formula  system  functional  remark  adsorption energy before reaction (negative if bound) [eV]  reaction energy (from the separated reactants to the separated products) [eV]  reaction energy (from the separated reactants to the adsorbed products, before desorption) [eV]  desorption energy of the gaseous product [eV]
Si(001)-(2×1):H at an in-plane strain of −1.5%  reaction PH3(g) + H* → PH2* + H2(g) (exchange with a surface group; the two bonds swap partners) at a surface Si atom, 2.29 nm² simulation cell  ωB97M-V//r2SCAN+rVV10  not checked against measurements  -0.26  -0.21  -0.26  0.05